Simulation summary

Mo$_3$S$_5$Se (Cm, #8)
functional: rVV10
formation enthalpy: -0.71 eV atom⁻¹

Zn3S2Se (P63mc)
functional: PBEsol
formation enthalpy: -0.76 eV atom⁻¹

AlGaS$_6$Zn$_3$ (R3m, #160)
functional: r2SCAN
formation enthalpy: -0.94 eV atom⁻¹

Ga4Al3N7 (R3m)
functional: r2SCAN
formation enthalpy: -1.05 eV atom⁻¹

FeLa$_2$Sn (R3m, #160)
functional: HSE06
remark: not the ground state; doubtful: it relaxed to a cell whose proportions differ from the given one's by over 8%
formation enthalpy: -0.27 eV atom⁻¹

N$_4$TiV$_2$W (P3m1, #156)
functional: PBEsol
formation enthalpy: -1.24 eV atom⁻¹

ordered VS$_{0.5}$SeTe$_{0.5}$ (P3m1, #156)
functional: HSE06+D3(BJ)
formation enthalpy: -0.85 eV atom⁻¹

ordered Al$_{0.25}$In$_{0.75}$OF (P3m1, #156)
functional: SevenNet-0 (machine-learned potential)
formation enthalpy: -2.18 eV atom⁻¹

Au$_2$MgSnTe$_4$ (I$\bar{4}$, #82)
functional: HSE06
remark: doubtful: it includes the strain energy of another functional's geometry
formation enthalpy: -0.35 eV atom⁻¹

Cd$_2$MgS$_2$Se (Imm2, #44)
functional: r2SCAN
formation enthalpy: -1.06 eV atom⁻¹

ClInS$_2$Sr (C2/m, #12)
functional: WC
remark: doubtful: it includes the strain energy of another functional's geometry
formation enthalpy: -1.35 eV atom⁻¹

La2CaNi2 (Cmmm)
functional: MACE-MPA-0 (machine-learned potential)
formation enthalpy: -0.27 eV atom⁻¹

ScCoFeGe2 (I-4m2)
functional: r2SCAN+rVV10
formation enthalpy: -0.35 eV atom⁻¹

AcInSe$_2$ (R$\bar{3}$m, #166)
functional: PBEsol
formation enthalpy: -1.28 eV atom⁻¹

ordered Sc$_{0.25}$Ga$_{0.5}$Al$_{0.25}$N (P$\bar{4}$m2, #115)
functional: optB88-vdW
formation enthalpy: -1.13 eV atom⁻¹

ordered Mg$_{0.875}$Cd$_{0.125}$O (Pmmm, #47)
functional: revTPSS
remark: doubtful: it includes the strain energy of another functional's geometry
formation enthalpy: -2.53 eV atom⁻¹